the intermediate in the aqueous cleavage of the Si-Si bond of SiHF2-SiH3 (a cluster model of silicon) by OH⁻ with N(CH3)4⁺ (3 further explicit waters, etchant at 1 mol/L, its parts already together, associative path; at this point: adduct) was studied in B3LYP-D4/C-PCM, where its Si–Si(leaving group) distance equals 2.359 Å, its d(Si–O) of the new bond equals 1.697 Å and its angle between the newly formed bond and the leaving-group bond equals 121 degrees. the intermediate in the aqueous oxidation of the Si-Si bond of Si(NH2)3-SiH3 (a cluster model of silicon-rich nitride) by peracetic acid (3 further explicit waters, etchant at 1 mol/L, multistep oxidation; at this point: adduct) was studied in B3LYP-D4/C-PCM, where its Si–Si(leaving group) distance equals 2.372 Å, its d(Si–O) of the new bond equals 1.817 Å and its angle between the newly formed bond and the leaving-group bond equals 83 degrees.